First-principles data

Within RPBE//rev-vdW-DF2, the reaction Mo(NH)F* → MoF* + NH* on Mo/N-terminated β-Mo2N(001) (remark: the barrier may be far too high, as the path may not begin at the reactant's lowest pose) is found to have a forward activation barrier from the adsorbed reactant of 1.16 eV. the TiSi(210) surface reaction SiH$_2$Cl$_2$* → SiH$_2$Cl* + Cl* (Si-terminated slab, cell edges b < c < a) was studied in RPBE//rev-vdW-DF2 (remark: it probably has a faster way to split), where its forward activation barrier from the adsorbed reactant equals 0.04 eV and its transition-state energy relative to the gas-phase reactant equals -0.34 eV. Within RPBE//rev-vdW-DF2, SiH$_2$I$_2$* → SiH$_2$I* + I* on Si-terminated tetragonal MoSi$_2$(112) with 16.9 preadsorbed Si atoms/nm² (1.24 nm² cell) (remark: the surface itself rearranges; the layer rearranges into a lower form than its reference; the layer has a lower arrangement that the search missed; counts from the reactant's rearranged layer; the reactant is unbound in this method, so this means little) is found to have a forward activation barrier from the adsorbed reactant of 0.36 eV. Within r²SCAN+rVV10//rev-vdW-DF2, the reaction Al(CH3CH(CH2)CH3)(N(CH3)2)* → Al(N(CH3)2)* + CH3CH(CH2)CH3* on Al-terminated γ-TiAl(110) (remark: the same calculation in rev-vdW-DF2 missed its lab check; the slab's lower magnetic state isn't used; the top lies below the separated reactants or products) is found to have a forward activation barrier from the adsorbed reactant of 0.87 eV.